EV93 gives a (100)-cut slab of PScSr (thickness: approx. 10 Å, indexing: ordered cell, substitution: Zr for outermost Sc) a vacuum work function of 3.0 eV.
MACE-MPA-0 (machine-learned potential) gives Ge<sub>6</sub>Ta<sub>2</sub>W in No. 21 a mean atomic volume of 16 A^3/atom.